{"compound": "MnCo2Ir", "space_group": "Pmmm", "method": "DFT (r2SCAN)", "largest atomic moment [μB]": 3.45, "magnetisation [T]": 1.18, "size of the spin polarisation at Fermi level [%]": 31, "lead of parallel spins over the best other order [meV per magnetic atom]": -82}
{"compound": "CsMnIrH6", "space_group": "P213", "method": "DFT (r2SCAN)", "largest atomic moment [μB]": 3.94, "magnetisation [T]": 0.00, "lead of parallel spins over the best other order [meV per magnetic atom]": -29}